Computed values

MgPbSSe (space group C2/m) by DFT (r2SCAN) (remark: doubtful) -> electron effective mass 0.32 mₑ
Ca2ZrPd9 (space group P4/mmm), neutral Zr interstitial, 24-atom cell, from the pure elements by optB88-vdW (remark: doubtful: it includes the strain energy of another functional's geometry) -> formation enthalpy 2.55 eV
CrPO5 (space group P4/n), 2D sheet, 2 layers by r²SCAN+rVV10 -> net magnetic moment μ 0.14 μB/atom
In2Al4As3Sb3 (space group P1) by hybrid DFT (HSE06) -> computed widest gap in the density of states around EF 1.035 eV, computed gap between the highest occupied and lowest unoccupied levels 1.035 eV